According to r2SCAN meta-GGA, the (010) Cd₂ZnAlSi₂As₅S surface (P1) has a surface formation energy of 0.61 J/m2. According to r2SCAN meta-GGA, the (010) SnGe₃B₁₂ surface (Imm2) (remark: may be polar) has a surface formation energy of 1.91 J/m2. According to r2SCAN meta-GGA, the (011) surface of MnGeO4 (Pmn21) (remark: may be polar) has a surface formation energy of 1.36 J/m2. Experiment gives InP (F-43m) a surface energy of 0.86 J/m² (single crystal, (110) face, indentation bend fracture). According to r2SCAN+rVV10, the (10-13) WZ indium(III) phosphide surface has a surface formation energy of 0.93 J/m2. At the r2SCAN meta-GGA level, the (112) surface of CaPt2Be2 (I4/mmm) shows a surface formation energy of 1.20 J/m2. According to r2SCAN meta-GGA, the (101) surface of Si16BC14N (Pmm2) (remark: may be polar) has a surface formation energy of 3.56 J/m2. At the r2SCAN meta-GGA level, the (11-20) surface of ZnBeSiO4 (R3) shows a surface formation energy of 1.40 J/m2. At the r2SCAN meta-GGA level, the (010) NaMg₂AlSe₄ surface (Pmn2₁) shows a surface formation energy of 0.45 J/m2. At the r2SCAN meta-GGA level, the (102) surface of BiSc2O2 (I4/mmm) shows a surface formation energy of 0.83 J/m2. According to r2SCAN meta-GGA, the (001) Be₄Pd₂Se₅S surface (P-4m2) (remark: may be polar) has a surface formation energy of 0.74 J/m2. At the r2SCAN meta-GGA level, the (101) KAgZn₂As₂Se₆ surface (I222) (remark: perhaps lowered by a distortion) shows a surface formation energy of 0.27 J/m2. At the r2SCAN meta-GGA level, the (20-1) surface of AgZnF5 (C2/c) shows a surface formation energy of 0.44 J/m2. According to r2SCAN meta-GGA, the (121) double perovskite Sr₂MgTeO₆ surface (I4/m) has a surface formation energy of 1.47 J/m2. According to r2SCAN meta-GGA, the (100) Mn₃GeAs₄ surface (I-42m) has a surface formation energy of 0.81 J/m2. According to r2SCAN meta-GGA, the (112) KMnTe₂ surface (I-4m2) has a surface formation energy of 0.21 J/m2. According to DFT (PBEsol), the (100) Zr₂CN surface (Fd-3m) has a surface formation energy of 1.68 J/m2.